First-principles data

Compound & Space group & System & Method & Remark & Result \\
\hline
half-Heusler ZrIrAs & F-43m & - & r2SCAN & - & theoretical least direct gap 0.66 eV \\
HfNiAl & P-62m & - & r2SCAN & - & shear modulus 79 GPa; Young's modulus 203 GPa \\
Hf$_3$ScN$_4$ & Pm-3m, #221 & point defect Cl$_{i}$ & r2SCAN & with one N atom pushed out of its site & volume that one added Cl atom takes up 24.3 Å³ \\
ZnBa$_3$O$_4$ & R-3c, #167 & - & r2SCAN & - & formation energy -2.51 eV per atom \\